Simulation summary

* a-SiO2 functionalized with OH at 4.1 groups/nm², surface O atom (bonded to Si, and to B of the adsorbate; 0.5 Å below the adsorbate-free surface's top heavy atom; one of 3 alike) beside the adsorbed product of the step O-H* + (O)2BCl* → (O)3B* + HCl (earlier: BCl3 binds at O-H and loses Cl as HCl, then the grafted group loses Cl as HCl to another O-H), coverage 0.69 × 10¹⁴ cm⁻²: r²SCAN ΔSCF on r²SCAN+rVV10 geometries (remark: its lab check passed, but had no case like this; one small patch, and a learned potential made the glass; the surface is metastable, as it has a lower form; the product may have lower forms) O 1s BE (vs. E_vac of the adsorbate-free surface, one-point calibration to experiment) 538.22 eV, EB(O 1s) − EB(substrate O 1s) 0.02 eV, O 1s XPS shift due to initial-state effects, measured from the substrate's own peak -0.29 eV, final-state (screening) contribution to the O 1s binding energy shift from the substrate line 0.31 eV
* (-111)-oriented monoclinic HfO2 after surface hydroxylation (2.3 × 10¹⁴ terminal and 2.3 × 10¹⁴ bridging OH groups/cm²), O atom (bonded to C, and to Hf of the surface; O-C 1.17 Å, O-surface Hf 2.52 Å; one of 2 alike) of intact adsorbed Mo(CO)6, coverage 0.76 × 10¹⁴ cm⁻²: HSE06 ΔSCF on r²SCAN+rVV10 geometries (remark: its lab check passed, but had no case like this; a bond of the surface opens) O 1s BE (vs. E_vac of the adsorbate-free surface, one-point calibration to experiment) 538.18 eV, EB(O 1s) − EB(substrate O 1s) 2.99 eV
* bare (0001) surface of α-Al2O3, O atom (bonded to C, and to Al of the surface; accepting an H bond from O) of intact adsorbed acetylacetone (enol), coverage 0.73 × 10¹⁴ cm⁻²: r²SCAN ΔSCF on r²SCAN+rVV10 geometries (remark: at best metastable, as a reacted form is lower; less sure, as electrons probably drifted into a level that the hole pulls down) O 1s BE (vs. E_vac of the adsorbate-free surface, one-point calibration to experiment) 538.01 eV, EB(O 1s) − EB(substrate O 1s) 2.67 eV, final-state (screening) contribution to the O 1s binding energy shift from the substrate line 0.04 eV
* a-InGaZnO4 functionalized with OH at 6.9 groups/nm², surface O atom (bonded to Zn and 2 Ga, and to In of the adsorbate; 0.5 Å below the adsorbate-free surface's top heavy atom) beside the adsorbed product of the step O-In(acac)2* + H2O → O-In(OH)(acac)* + Hacac (earlier: In(acac)3 binds at O-H and loses acac as Hacac), coverage 0.86 × 10¹⁴ cm⁻²: PBEsol ΔSCF on r²SCAN+rVV10 geometries (remark: its lab check passed, but had no case like this; one small patch, and a learned potential made the glass; the surface is metastable, as it has a lower form; the product may have lower forms) O 1s BE (vs. E_vac of the adsorbate-free surface, one-point calibration to experiment) 535.64 eV, EB(O 1s) − EB(substrate O 1s) 1.00 eV
* bare Ru(0001), O atom (bonded to C, and to Ru of the surface; accepting an H bond from O) of intact adsorbed hexafluoroacetylacetone (enol), coverage 0.99 per nm²: RPBE ΔSCF on r²SCAN+rVV10 geometries (remark: its lab check passed, but had no case like this) O 1s XPS peak position on a Fermi-referenced binding-energy scale calibrated with one measured line 530.51 eV
* surface-hydroxylated anatase TiO2(001) (4.7 OH_t/nm²), surface O atom (bonded to Ti, and to Ti of the adsorbate; level with the adsorbate-free surface's top heavy atom; one of 2 alike) beside the adsorbed product of the step O-H* + O-TiCl3* → (O)2TiCl2* + HCl (earlier: TiCl4 binds at O-H and loses Cl as HCl), coverage 0.78 × 10¹⁴ cm⁻²: r²SCAN ΔSCF on r²SCAN+rVV10 geometries (remark: its lab check passed, but had no case like this; the real surface's full reconstruction is left out; the product may have lower forms) O 1s BE (vs. E_vac of the adsorbate-free surface, one-point calibration to experiment) 536.06 eV, EB(O 1s) − EB(substrate O 1s) 0.41 eV, O 1s XPS shift due to initial-state effects, measured from the substrate's own peak 0.08 eV, final-state (screening) contribution to the O 1s binding energy shift from the substrate line 0.33 eV
* bare Ir(111), O atom (bonded to C; one of 4 alike) of intact adsorbed W(CO)6, coverage 0.98 per nm²: RPBE ΔSCF on r²SCAN+rVV10 geometries (remark: its lab check passed, but had no case like this; at best metastable, as a reacted form is lower) O 1s XPS peak position on a Fermi-referenced binding-energy scale calibrated with one measured line 532.31 eV
* Cl-terminated Si(100)-(2×1) (one Cl per dimer atom), O atom (in Cl2MoO2; bonded to Mo) of reacted MoO2Cl2 (turned into Cl3MoO2 (with Cl from the slab, on Si)), coverage 0.85 × 10¹⁴ cm⁻²: r²SCAN ΔSCF on r²SCAN+rVV10 geometries (remark: its lab check passed, but had no case like this; other products may be lower; less sure, as electrons probably drifted into a level that the hole pulls down) O 1s BE (vs. E_vac of the adsorbate-free surface, one-point calibration to experiment) 536.78 eV
* bare (0001) β-Si3N4, O atom (in OH; bonded to H, and to Si of the surface; donating an H bond to N) of reacted H2O (split into OH (on Si) and H (on N)), coverage 0.67 × 10¹⁴ cm⁻²: HSE06 ΔSCF on r²SCAN+rVV10 geometries (remark: its lab check passed, but had no case like this; the surface is metastable, as it has a lower form; other products may be lower) O 1s BE (vs. E_vac of the adsorbate-free surface, one-point calibration to experiment) 536.98 eV